{"formula": "melt-quenched amorphous InGaZnO₄ (quench rate 3 K/ps)", "case": "In atom (bonded to 4 O; to 5 O without the defect; 2.48 Å from the defect) at an O vacancy (charge +2; the missing O was bonded to 2 In, 1 Ga and 1 Zn; nearest metals In at 2.4 Å, In at 2.5 Å, Zn at 2.5 Å, Ga at 2.9 Å and Ga at 3.4 Å)", "xc": "DFT (r2SCAN)", "remark": "not checked against measurements; a learned potential made the glass; without the cell's charged background, about 0.2 eV higher per unit of positive charge; with the core hole its sign may differ", "In 1s binding energy shift in the initial-state approximation, relative to the In mean in the pristine film [eV]": 0.37, "initial-state chemical shift of the In 1s XPS binding energy from the same atom's defect-free value [eV]": 0.35}